Simulation summary

| crystal | space group | case | theory | remark | result |
|---|---|---|---|---|---|
| cubic AuAl2 | Fm-3m, cubic | free-standing (110) slab, 0.85 nm thick,, 4-layer slab at 300 K, current in the [1-10] direction | PBEsol on rescaled r²SCAN geometries | not checked against measurements | ballistic conductance per width (Fermi level shifted by -0.2 eV) 9.36 G₀/nm; ballistic conductance per width (Fermi level shifted by -0.1 eV) 8.24 G₀/nm; ballistic conductance per width (Fermi level shifted by +0.1 eV) 7.97 G₀/nm; ballistic conductance per width (Fermi level shifted by +0.2 eV) 7.60 G₀/nm |
| dissociation of adsorbed SiCl2F2 into adsorbed SiClF2 and Cl on Ni/Si-terminated NiSi(010) (b < a < c setting) | - | - | RPBE//rev-vdW-DF2 | not checked against measurements | reaction energy (each species adsorbed separately) -0.68 eV |